Computed values

HSE06 on r²SCAN geometries predicts that an O atom (bonded to 1 Ga and 3 Zn at 1.88 to 2.11 Å) in a-InGaZnO (In:Ga:Zn = 1:3:2) (quenched sample no. 7, free of defects) (remark: such values missed their lab check; a learned potential made the glass) has a ¹⁷O QCC (C_Q) of -1.97 MHz.
LAK on r²SCAN geometries predicts that an O atom (bonded to 2 In and 2 Zn at 1.98 to 2.29 Å) in indium zinc oxide (amorphous, 1 In per 3 Zn) (quenched sample no. 4, free of defects) (remark: such values missed their lab check; a learned potential made the glass) has a ¹⁷O QCC (C_Q) of 2.71 MHz.
HSE06 on r²SCAN geometries predicts that an O atom (bonded to 1 Ga and 2 Zn; to 1 In, 1 Ga and 2 Zn without the defect; 3.56 Å from the defect) at an O vacancy holding one H (charge -1; as H on metal; the missing O was bonded to 2 In, 1 Ga and 1 Zn; nearest metals Zn at 1.7 Å, Ga at 1.7 Å, In at 2.0 Å, In at 2.3 Å and Zn at 3.2 Å) in a-InGaZnO₄ (cooling rate 3 K/ps) (remark: such values missed their lab check; a learned potential made the glass; it may ionize in a larger cell; metals trap two of the electrons, and in HSE06 such forms are almost never as stable as charge +1) has a ¹⁷O QCC (C_Q) of 4.01 MHz.
r2SCAN meta-GGA predicts that an O atom (bonded to 1 Ga and 2 Zn; 3.25 Å from the defect) at an O vacancy (charge 0; the missing O was bonded to 1 Ga and 2 Zn; nearest metals Ga at 1.5 Å, Zn at 1.6 Å, Zn at 2.0 Å, Zn at 3.5 Å and Zn at 3.6 Å) in a-InGaZnO (In:Ga:Zn = 1:1:2) (remark: such values missed their lab check; a learned potential made the glass; the sign means little, as η is near 1) has a ¹⁷O QCC (C_Q) of 4.51 MHz and an EFG asymmetry parameter η of 0.94.